Computed values

We ran hybrid DFT (HSE06) on a substitutional zinc impurity at the silicon site in low quartz (SiO₂) (charge -1, spin 1/2, about C2 symmetry, nucleus: O with 2 Si at 1.60 to 1.62 Å, 2.59 Å from the atom with the most spin, mean of 2 alike) and found that its net p spin on the atom (in its PAW sphere) is 0.009 electrons.